Calculated properties

DFT (r2SCAN) run on ScNiPdAu (space group I-4m2) finished: field gradient Vzz (Au) = -25.4 ×10²¹ V/m², field gradient's asymmetry (Au) = 0.00, quadrupole coupling size (Au) = 336 MHz, highest NQR line (Au) = 168 MHz
DFT (r2SCAN) run on tetragonal Hf-Pd-Au compound HfPd6Au (space group #123) finished: field gradient Vzz (Hf) = -9.03 ×10²¹ V/m², quadrupole coupling size (Hf) = 736 MHz, highest NQR line (Hf) = 158 MHz, field gradient Vzz (Au) = 1.69 ×10²¹ V/m², field gradient's asymmetry (Au) = 0.00